First-principles data

LAK on r2SCAN geometries run on amorphous InGaZnO4 of low density (5.24 g/cm³), In atom (neighbours O at 2.10, 2.11, 2.12, 2.14 and 2.17 Å; nearest metal Ga at 3.13 Å; 4.79 Å from the defect) at an O vacancy (charge +1; the missing O was bonded to 2 Ga and 2 Zn; nearest metals Ga at 1.7 Å, Zn at 2.1 Å, Zn at 2.3 Å, Ga at 2.6 Å and Zn at 3.5 Å) (remark: not checked against measurements; a learned potential made the glass; the structure isn't a minimum in HSE06; the isotropic part lacks core polarization; this form is never the stable one in HSE06) finished: a_iso(¹¹⁵In) = 135 MHz, weakest principal hyperfine coupling to the indium-115 nucleus = 131 MHz, ¹¹⁵In A-tensor principal value (middle by absolute value) = 131 MHz, principal value of A(¹¹⁵In) with the largest magnitude = 143 MHz